DFT results

crystal; space group; system; functional; result
La4RuAg3; #123; -; DFT-r2SCAN; "n(Ag 4d) per atom summed over filled states 9.7; occupied Ag 4d band centre relative to EF -5.09 eV"
Na2MoS4; P21/m; -; r2SCAN+rVV10; ΔE(VB1–VB2) 0.06 eV
Cs2MnSnTe4; #70; -; r2SCAN+rVV10; conduction-band effective mass 0.34 m_0
SrHfV2O8; #12; -; DFT-r2SCAN; "average atomic basin volume of strontium from Bader analysis 18.1 Å3; average atomic basin volume of hafnium from Bader analysis 10.0 Å3; average atomic basin volume of vanadium from Bader analysis 7.7 Å3; average atomic basin volume of oxygen from Bader analysis 17.3 Å3"
Y3CuAg2; P4/mmm; -; DFT-r2SCAN; "interband part of Im ε(ω) at a photon energy of 3 eV 5.6; interband part of Im ε(ω) at a photon energy of 5 eV 6.4"
SrCoPH; #129; -; DFT-r2SCAN; "magnitude of e²qQ/h at the Co site 29.1 MHz; frequency of the uppermost Co NQR line 6.23 MHz; electric field gradient Vzz at P -0.11 ×10²¹ V/m²; electric field gradient asymmetry η at the phosphorus nucleus 0.00; electric field gradient Vzz at H 0.04 ×10²¹ V/m²; electric field gradient asymmetry η at the hydrogen nucleus 0.00"
Cs2RbTlF6; #225; -; r2SCAN shifted to the HSE06 gap; "optical absorption edge at 10 μm⁻¹ (direct transitions only) 6.94 eV; optical absorption coefficient for vertical transitions at a wavelength of 589 nm 0.00 per μm; photovoltaic efficiency limit of a 0.5 μm film from direct optical transitions 0.0 %"
RbAgLaCl5; #15; -; r2SCAN+rVV10; computed band gap Eg 3.97 eV
K2PaBr6; #14; -; r2SCAN+rVV10; "average atomic basin volume of potassium from Bader analysis 21.9 Å3; average atomic basin volume of protactinium from Bader analysis 20.5 Å3; average atomic basin volume of bromine from Bader analysis 41.4 Å3"
LiEuGe2; #62; 151Eu Mössbauer spectroscopy; DFT-r2SCAN; "Eu IS vs. EuF3 -8.9 mm/s; quadrupole coupling eQV_zz at the Eu site 10.50 mm/s; electric field gradient Vzz at Eu 8.35 ×10²¹ V/m²; electric field gradient asymmetry η at the europium nucleus 0.89"
CrFeAl; #107; -; DFT-r2SCAN; "first-neighbor distance r(Cr–Fe) 2.49 Å; first-neighbor distance r(Fe–Al) 2.50 Å"
CsRb2OsO4; #119; -; DFT-r2SCAN; "electric field gradient Vzz at Cs 4.90 ×10²¹ V/m²; electric field gradient asymmetry η at the cesium nucleus 0.68; magnitude of e²qQ/h at the Cs site 0.406 MHz; frequency of the uppermost Cs NQR line 0.083 MHz; electric field gradient Vzz at O 10.0 ×10²¹ V/m²; electric field gradient asymmetry η at the oxygen nucleus 0.20"
CaZnSnAs2; #36; -; DFT-r2SCAN; "G 26.7 GPa; Young's modulus E 67.1 GPa; ν 0.26; D_calc 5.03 g/cm³; bulk modulus −V(∂P/∂V) 46.1 GPa; universal anisotropy index A^U 0.47"
Ca3Ta4O12F2; #166; -; DFT-r2SCAN; V/N 13.5 Å³ per atom
LaOsSi3; #107; 189Os Mössbauer spectroscopy; DFT-r2SCAN; Os isomer shift relative to a ¹⁸⁹Ir source -0.45 mm/s
YSc5Zn4; #123; -; DFT-r2SCAN; "plasma frequency 3.00 eV; RMS Fermi velocity 2.79 ×10⁵ m/s; ρλ 16.4 ×10⁻¹⁶ Ω m²; minimum plasma frequency 2.24 eV; largest principal value of ωp 3.32 eV; ρλ along the most favorable axis 14.1 ×10⁻¹⁶ Ω m²"